DFT results

H3PO4-promoted aqueous Ge-Ge hydrolysis in germanium modeled as the Ge(GeH3)(OH)2-GeH3 cluster, 3 further explicit waters, etchant at 1 mol/L, direct path with no adduct
functional: ωB97M-V/C-PCM//B3LYP-D4
remark: this method missed its lab check; the change with temperature is unreliable; ωB97M-V's barriers for Ge and SiGe are far above those from measured etch rates
log10 of the reaction rate per bond in 1/s from the Eyring equation at 80 °C with 1 M etchant: -11.4
log10 of the reaction rate per bond in 1/s from the Eyring equation at 160 °C with 1 M etchant: -8.9